Calculated properties

Task: estimate the CCSD(T)//ωB97X-D3(BJ) result for the gas-phase dissociative electron attachment e⁻ + SbCl2(OiPr) → SbCl(OiPr) + Cl⁻ (remark: not checked against measurements).
Answer: thermodynamic threshold energy at 0 K 0.05 eV

Task: estimate the CCSD(T)//ωB97X-D3(BJ) result for the gas-phase electron–NbCl<sub>5</sub>(NH<sub>3</sub>) collision process yielding the NbCl<sub>4</sub>(NH<sub>3</sub>)⁺ fragment ion, a neutral Cl atom and 2 free electrons (remark: not checked against measurements).
Answer: thermodynamic threshold energy at 0 K 10.30 eV